Simulation summary

According to r2SCAN, Pt on W's site in amorphous W39Si23N38 (mean over sites) (remark: not checked against measurements; a learned potential made the glass; only 2 sites gave a value; sites were chosen for an easy hop of the host's atom) has a binding energy to a neighbouring W vacancy (positive if they attract) of 0.11 eV and an activation energy of the vacancy hop relative to W's own (barrier difference less binding) of -0.31 eV.
At the HSE06 level, Ag substituting for Nb in rhombohedral lithium metaniobate [No. 161] (chemical potentials referenced to the elemental phases) (remark: a hybrid suits this metal reservoir poorly; not checked against measurements) shows a formation energy with Fermi level at valence band top (charge -1) of 15.52 eV, a formation energy with Fermi level at valence band top (charge -2) of 17.28 eV, a formation energy with Fermi level at valence band top (charge -3) of 19.55 eV and a formation energy with Fermi level at valence band top (charge -4) of 22.45 eV.
According to HSE06, Ir substituting for Si in zincblende SiGe (an ordered alloy, charge 0, spin 1/2, about C3v symmetry, nucleus: Si with 4 Ge at 2.40 Å, 6.9 Å from the atom with the most spin, mean of 3 alike) has a net spin on the atom (in its Voronoi cell) of 0.003 electrons and a net p spin on the atom (in its PAW sphere) of 0.001 electrons.
According to PBEsol on HSE06 geometries, an O vacancy (charge +2; 3.1 Å into the amorphous SiO2 from the interface; nearest its centre are O at 1.3 Å, O at 2.1 Å and Si at 2.2 Å) in a stack of amorphous SiO$_{2}$ capped with amorphous ZrO$_{2}$ (remark: atoms' shifts narrowly missed their lab check; one small model of the interface) has an initial-state O 1s binding-energy shift caused by the defect (one atom 3.5 Å from the defect's centre) of 1.58 eV, an initial-state Si 2p binding-energy shift caused by the defect (one atom 3.5 Å from the defect's centre) of 0.78 eV, an initial-state O 1s binding-energy shift caused by the defect (one atom 3.6 Å from the defect's centre) of 0.53 eV, an initial-state O 1s binding-energy shift caused by the defect (one atom 3.7 Å from the defect's centre, the lower in value of 2 sorts there) of 0.33 eV and an initial-state O 1s binding-energy shift caused by the defect (one atom 3.7 Å from the defect's centre, the higher in value of 2 sorts there) of 0.67 eV.
According to ωB97M-V/SMD//B3LYP-D4, the cleavage of the Si–N bond of the silicon nitride cluster model Si(NH$_{2}$)$_{3}$-NH$_{2}$ by HF in aqueous solution (1 M etchant, 4 more waters treated explicitly, associative channel) (remark: this method missed its lab check) has a Gibbs energy of the reactant complex relative to the separated reactants (25 °C) of -2.4 kJ/mol, a Gibbs energy of the first transition state relative to the separated reactants (Si-F forms, 25 °C) of 12.0 kJ/mol, a Gibbs energy of the intermediate relative to the separated reactants (adduct, 25 °C) of -46.4 kJ/mol, a Gibbs energy of the second transition state relative to the separated reactants (Si-N breaks, 25 °C) of -28.5 kJ/mol and a Gibbs energy of the product complex relative to the separated reactants (25 °C) of -96.6 kJ/mol.
At the PBEsol level, the band of the bend of CH bonded to two C and Ir (mixed with the C-C stretch of CH bonded to two C and Ir; skeletal bend at CH bonded to two C and Ir; the 5th highest in wavenumber of 6 such; one mode per cell) at the reacting site after the step Pt(MeCp)Me3 → Pt(MeCp)Me2* + Me* on uncovered (111) face of iridium (in-plane cell area of 1.0 nm²) (remark: such values missed their lab check in r2SCAN+rVV10; other bonds also changed, which the equation doesn't show; the product may have lower forms) shows a harmonic wavenumber of 681 cm-1.
At the RPBE on r²SCAN geometries level, one impact of a neutral 50 eV Ar atom on bare W(110) (incident along the normal, on a line that passes 1.57 Å from W at the top and 1.69 Å from W at the top, slab at 0 K, at the moment of the greatest force on the projectile) (remark: not checked against measurements; one trajectory, not a mean) shows a potential energy (relative to the slab at rest and the projectile far away) of 34.61 eV.
According to B3LYP-D4/C-PCM, the aqueous cleavage of the Ge-H bond of GeH3-H by HF2⁻ with NH4⁺ (3 further explicit waters, etchant at 1 mol/L, its parts already together, direct path with no adduct) (remark: this method missed its lab check; ωB97M-V's barriers for Ge and SiGe are far above those from measured etch rates) has a Gibbs energy rise at 25 °C (between the two points that set ωB97M-V's barrier) of 128.2 kJ/mol.